DFT results

1. amorphous indium-zinc oxide (2:1 In:Zn), In atom (bonded to 6 O; 3.79 Å from the defect) at an O vacancy (charge +2; the missing O was bonded to 3 In; nearest metals In at 2.0 Å, In at 2.5 Å, In at 3.4 Å, In at 3.5 Å and In at 3.7 Å): r2SCAN (remark: such values missed their lab check, which had only other elements; a learned potential made the glass) nuclear quadrupole interaction constant C_Q(¹¹⁵In) -126 MHz, η (EFG) 0.54
2. amorphous indium-zinc oxide (5:1 In:Zn), In atom (with a share of the trapped electrons; neighbours O at 2.16, 2.16, 2.19 and 2.33 Å; nearest metal In at 2.93 Å; 1.87 Å from the defect) at an O vacancy (charge 0; the missing O was bonded to 3 In; nearest metals In at 1.5 Å, In at 1.9 Å, In at 2.7 Å, In at 2.8 Å and Zn at 2.9 Å): LAK on r2SCAN geometries (remark: such values missed their lab check, which had only other elements; a learned potential made the glass) nuclear quadrupole interaction constant C_Q(¹¹⁵In) -195 MHz, η (EFG) 0.58
3. amorphous indium gallium zinc oxide with an atomic ratio of In:Ga:Zn = 3:2:1, In atom (bonded to 5 O; 3.67 Å from the defect) at interstitial H (charge +1; as a hydroxyl; nearest metals Zn at 2.4 Å, In at 2.6 Å, Zn at 2.8 Å, Ga at 3.2 Å and Ga at 3.4 Å): LAK on r2SCAN geometries (remark: such values missed their lab check, which had only other elements; a learned potential made the glass) nuclear quadrupole interaction constant C_Q(¹¹⁵In) 152 MHz
4. amorphous In-Ga oxide (In:Ga = 2:1), In atom (bonded to 5 O; to 6 O without the defect; 2.60 Å from the defect) at an O vacancy (charge 0; the missing O was bonded to 4 In; nearest metals In at 1.6 Å, In at 2.2 Å, In at 2.2 Å, In at 2.6 Å and In at 3.6 Å): HSE06 on r2SCAN geometries (remark: such values missed their lab check, which had only other elements; a learned potential made the glass) nuclear quadrupole interaction constant C_Q(¹¹⁵In) -268 MHz
5. amorphous indium-gallium oxide (3:1 In:Ga), In atom (bonded to 5 O; 3.78 Å from the defect) at interstitial H (charge +1; as a hydroxyl; nearest metals In at 2.5 Å, In at 2.7 Å, In at 2.9 Å, In at 3.2 Å and In at 3.3 Å): HSE06 on r2SCAN geometries (remark: such values missed their lab check, which had only other elements; a learned potential made the glass) nuclear quadrupole interaction constant C_Q(¹¹⁵In) 330 MHz
6. amorphous indium gallium zinc oxide with an atomic ratio of In:Ga:Zn = 3:1:1, In atom (bonded to 5 O and 1 H; to 5 O without the defect; 1.93 Å from the defect) at interstitial H (charge -1; as H on metal; nearest metals In at 1.9 Å, In at 1.9 Å, Ga at 3.2 Å, Ga at 3.3 Å and Ga at 3.3 Å): LAK on r2SCAN geometries (remark: such values missed their lab check, which had only other elements; a learned potential made the glass; usually not the lowest form at this charge) nuclear quadrupole interaction constant C_Q(¹¹⁵In) -157 MHz
7. amorphous indium gallium zinc oxide with an atomic ratio of In:Ga:Zn = 10:1:1, In atom (bonded to 5 O; 3.67 Å from the defect) at interstitial H (charge -1; as H on metal; nearest metals In at 1.8 Å, Ga at 2.3 Å, In at 2.9 Å, In at 2.9 Å and In at 3.7 Å): r2SCAN (remark: such values missed their lab check, which had only other elements; a learned potential made the glass; usually not the lowest form at this charge; the sign means little, as η is near 1) nuclear quadrupole interaction constant C_Q(¹¹⁵In) 136 MHz, η (EFG) 0.90
8. amorphous indium gallium zinc oxide with an atomic ratio of In:Ga:Zn = 4:1:1, In atom (bonded to 5 O; 2.96 Å from the defect) at an O vacancy holding one H (charge +1; as H on metal; the missing O was bonded to 3 In; nearest metals In at 2.1 Å, In at 2.2 Å, In at 2.2 Å, In at 3.0 Å and In at 3.5 Å): LAK on r2SCAN geometries (remark: such values missed their lab check, which had only other elements; a learned potential made the glass) nuclear quadrupole interaction constant C_Q(¹¹⁵In) -162 MHz